{"formula": "monoclinic AuAg2IrBa8", "sg": "P2/m, No. 10", "xc": "r2SCAN", "Ba–Ir nearest-neighbor distance [Å]": 3.05, "Ba–Au nearest-neighbor distance [Å]": 3.27, "Ba–Ag nearest-neighbor distance [Å]": 3.34}
{"formula": "orthorhombic Ti2Si", "sg": "Pnma, No. 62", "xc": "r2SCAN", "Ti–Si nearest-neighbor distance [Å]": 2.54}
{"formula": "monoclinic YbCaBr4", "sg": "C2/m, No. 12", "xc": "r²SCAN+rVV10", "Yb–Br nearest-neighbor distance [Å]": 2.88, "Ca–Br nearest-neighbor distance [Å]": 2.89}
{"formula": "triclinic C20H28Cu3N4O16", "sg": "P-1, No. 2", "xc": "r²SCAN+rVV10", "N–Cu nearest-neighbor distance [Å]": 1.98}
{"formula": "cubic PdNiMgSc", "sg": "F-43m, No. 216", "xc": "r2SCAN", "Mg–Ni nearest-neighbor distance [Å]": 2.74, "Sc–Ni nearest-neighbor distance [Å]": 2.74, "Sc–Pd nearest-neighbor distance [Å]": 2.74}
{"formula": "tetragonal In7Pt2Ca", "sg": "I4/mmm, No. 139", "xc": "r2SCAN", "Pt–In nearest-neighbor distance [Å]": 2.76, "Ca–In nearest-neighbor distance [Å]": 3.21}
{"formula": "cubic Y8S7", "sg": "Fm-3m, No. 225", "xc": "r2SCAN", "Y–S nearest-neighbor distance [Å]": 2.72}
{"formula": "orthorhombic AlMoSi", "sg": "Fdd2, No. 43", "xc": "r2SCAN", "Al–Si nearest-neighbor distance [Å]": 2.56, "Mo–Si nearest-neighbor distance [Å]": 2.58}
{"formula": "tetragonal Sn3Sr2", "sg": "P4/mbm, No. 127", "xc": "r2SCAN", "nearest-neighbour spacing d(Sn–Sn) [Å]": 2.89, "Sr–Sn nearest-neighbor distance [Å]": 3.37}
{"formula": "hexagonal TiH2Br3", "sg": "P6_3/mmc, No. 194", "xc": "r²SCAN+U+rVV10", "nearest-neighbour spacing d(H–H) [Å]": 0.75, "Ti–Br nearest-neighbor distance [Å]": 2.58}
{"formula": "monoclinic U2PaNa3Se6", "sg": "C2/m, No. 12", "xc": "r²SCAN+rVV10", "Pa–Se nearest-neighbor distance [Å]": 2.90, "U–Se nearest-neighbor distance [Å]": 2.94, "Na–Se nearest-neighbor distance [Å]": 2.98}
{"formula": "monoclinic Y6CN2S2", "sg": "C2/m, No. 12", "xc": "r2SCAN", "Y–C nearest-neighbor distance [Å]": 2.40, "Y–N nearest-neighbor distance [Å]": 2.43, "Y–S nearest-neighbor distance [Å]": 2.66}
{"formula": "rhombohedral Zn3CaBa2F12", "sg": "R-3m, No. 166", "xc": "r2SCAN", "Zn–F nearest-neighbor distance [Å]": 1.99, "Ca–F nearest-neighbor distance [Å]": 2.45, "Ba–F nearest-neighbor distance [Å]": 2.53}
{"formula": "tetragonal NiPu2Sb4", "sg": "P-4m2, No. 115", "xc": "r²SCAN+rVV10", "Ni–Sb nearest-neighbor distance [Å]": 2.50, "Pu–Ni nearest-neighbor distance [Å]": 3.03, "nearest-neighbour spacing d(Sb–Sb) [Å]": 3.05}
{"formula": "MnFe2Pd9", "sg": "P4/mmm", "xc": "r2SCAN", "Fe–Pd nearest-neighbor distance [Å]": 2.70, "nearest-neighbour spacing d(Pd–Pd) [Å]": 2.72, "Mn–Pd nearest-neighbor distance [Å]": 2.74}
{"formula": "RbPbInCl6", "sg": "P-31c", "xc": "r²SCAN+rVV10", "In–Cl nearest-neighbor distance [Å]": 2.53, "Pb–Cl nearest-neighbor distance [Å]": 2.89, "Rb–Cl nearest-neighbor distance [Å]": 3.23}
{"formula": "C10H26Cl2MgN6O8", "sg": "P-1", "xc": "r²SCAN+rVV10", "H–O nearest-neighbor distance [Å]": 0.97, "N–H nearest-neighbor distance [Å]": 1.01, "H–C nearest-neighbor distance [Å]": 1.08, "C–O nearest-neighbor distance [Å]": 1.25, "N–C nearest-neighbor distance [Å]": 1.34, "Mg–O nearest-neighbor distance [Å]": 2.03}
{"formula": "MgZnIn14", "sg": "P4/mmm", "xc": "r2SCAN", "Zn–In nearest-neighbor distance [Å]": 3.20, "nearest-neighbour spacing d(In–In) [Å]": 3.22, "Mg–In nearest-neighbor distance [Å]": 3.24}
{"formula": "orthorhombic Sn3In2Ca3", "sg": "Cmcm, No. 63", "xc": "r2SCAN", "In–Sn nearest-neighbor distance [Å]": 2.95, "Ca–Sn nearest-neighbor distance [Å]": 3.27}
{"formula": "monoclinic Al5GaAg6", "sg": "C2/m, No. 12", "xc": "r2SCAN", "Ag–Al nearest-neighbor distance [Å]": 2.76, "Ag–Ga nearest-neighbor distance [Å]": 2.81}
{"formula": "Ti3MnPd12", "sg": "P4/mmm", "xc": "r2SCAN", "Ti–Pd nearest-neighbor distance [Å]": 2.67, "nearest-neighbour spacing d(Pd–Pd) [Å]": 2.74, "Mn–Pd nearest-neighbor distance [Å]": 2.75}
{"formula": "monoclinic ordered PdSn0.5Ge0.5", "sg": "P2_1/m, No. 11", "xc": "r2SCAN", "Pd–Ge nearest-neighbor distance [Å]": 2.51, "Pd–Sn nearest-neighbor distance [Å]": 2.66}
{"formula": "tetragonal ordered Zr0.5Ti1.5Ru", "sg": "P4/mmm, No. 123", "xc": "r2SCAN", "Ti–Ru nearest-neighbor distance [Å]": 2.64, "Zr–Ti nearest-neighbor distance [Å]": 3.00}
{"formula": "Co6Si2B", "sg": "P-62m", "xc": "r2SCAN", "Co–B nearest-neighbor distance [Å]": 2.03, "Co–Si nearest-neighbor distance [Å]": 2.34}
{"formula": "monoclinic AgYCaTe3", "sg": "C2/m, No. 12", "xc": "r²SCAN+rVV10", "Ag–Te nearest-neighbor distance [Å]": 2.79, "Y–Te nearest-neighbor distance [Å]": 3.06, "Ca–Te nearest-neighbor distance [Å]": 3.19}
{"formula": "triclinic C30H38N6O4", "sg": "P-1, No. 2", "xc": "r²SCAN+rVV10", "H–O nearest-neighbor distance [Å]": 1.03, "C–H nearest-neighbor distance [Å]": 1.08, "C–O nearest-neighbor distance [Å]": 1.22, "C–N nearest-neighbor distance [Å]": 1.33}
{"formula": "rhombohedral YDy3Li4S8", "sg": "R-3m, No. 166", "xc": "r2SCAN", "Dy–S nearest-neighbor distance [Å]": 2.73, "Li–S nearest-neighbor distance [Å]": 2.73, "Y–S nearest-neighbor distance [Å]": 2.73}
{"formula": "monoclinic NpTlCsSe3", "sg": "P2_1/m, No. 11", "xc": "r²SCAN+rVV10", "Np–Se nearest-neighbor distance [Å]": 2.71, "Tl–Se nearest-neighbor distance [Å]": 3.00, "Cs–Se nearest-neighbor distance [Å]": 3.49}
{"formula": "orthorhombic ZnK2GeO4", "sg": "Pca2_1, No. 29", "xc": "r2SCAN", "Ge–O nearest-neighbor distance [Å]": 1.76, "Zn–O nearest-neighbor distance [Å]": 1.94, "K–O nearest-neighbor distance [Å]": 2.61}
{"formula": "monoclinic Mn3AgI8", "sg": "C2/m, No. 12", "xc": "r²SCAN+U+rVV10", "Mn–I nearest-neighbor distance [Å]": 2.90, "Ag–I nearest-neighbor distance [Å]": 2.93}
{"formula": "K3PaF7", "sg": "Cm", "xc": "r2SCAN", "Pa–F nearest-neighbor distance [Å]": 2.24, "K–F nearest-neighbor distance [Å]": 2.60}
{"formula": "monoclinic CoTi2Si2", "sg": "C2/m, No. 12", "xc": "r2SCAN", "Co–Si nearest-neighbor distance [Å]": 2.19, "Ti–Si nearest-neighbor distance [Å]": 2.56}